Computed values

## tetragonal HfTaGe (No. 129)
rSCAN results
calculated band gap: 0.0 eV

## YCu2AlGa (I4mm), at 5 GPa
r2SCAN meta-GGA results
DOS near E_F (about ±0.2 eV): 0.465 states/eV per atom

## CsRbAg6Te4 (C2/m), +0.8% uniaxial strain along [001]
DFT-LDA results
remark: doubtful: the result may have an error that comes from the set-up or the analysis
hole eff. mass (directional harmonic avg.): 0.582 m0

## tetragonal Zr4Pd4In2BiSb (No. 82), +0.5% biaxial strain in the (001) plane
GGA-PBEsol results
strain energy per atom: 0.612 meV per atom
average in-plane normal stress (+ tensile, − compressive): 0.940 GPa

## orthorhombic Ag2SiSSe2 (No. 36)
PET-OMAD-S (machine-learned potential) results
Hill shear modulus: 15.84 GPa
aggregate Young's modulus Y (VRH): 43.26 GPa
Hill-averaged Poisson ratio: 0.365
speed of sound (longitudinal, polycrystalline): 3.739 km/s
transverse wave speed c_T in a polycrystalline solid: 1.722 km/s
Debye temperature from elastic constants: 204.7 K

## In3Al2P3As2 (R3m), -3.6% biaxial strain in the (0001) plane, other dimensions held
N12 results
calculated band gap: 0.9 eV

## monoclinic C4H5ClN2O4 (No. 14), at 1.5 GPa
revPBE0 results
calculated smallest valence-to-conduction band gap at the same k-point: 5.598 eV

## hexagonal SrAuAs (No. 187)
vdW-DF results
DOS near E_F (about ±0.2 eV): 0.122 states/eV per atom
Hill shear modulus: 24.69 GPa
aggregate Young's modulus Y (VRH): 63.74 GPa
elastic tensor component C11: 107.5 GPa
elastic tensor component C12: 54.63 GPa
elastic tensor component C13: 15.93 GPa

## monoclinic WOCl2 (tungsten oxydichloride) (No. 12)
rev-vdW-DF2 results
volume per atom: 19 Å³ per atom

## orthorhombic Nb3Ru5Cu4 (No. 47)
r2SCAN meta-GGA results
ΔE_f: -0.1 eV atom⁻¹

## monoclinic K3GaP2 (No. 15)
HSE06 hybrid DFT results
volume per atom: 37 Å³ per atom

## triclinic InNbO4 (indium niobate) (No. 2)
GGA-PBEsol results
E − E(P2/c ordering): 48.27 meV per atom